Calculated properties

ZnTe [F-43m], interstitial Li by r2SCAN+rVV10 (remark: the guest may have taken a host atom's site; this charge state isn't settled) => nearest-neighbour Li–Zn distance, charge state -1 2.59 Å